DFT results

Compound; Space group; Case; Theory; Remark; Top optical phonon [cm-1]
Ti2Ge; I4/mcm; on the lattice of Hf2Ge; PET-MAD-S 1.6 (machine-learned potential); without LO-TO splitting; 255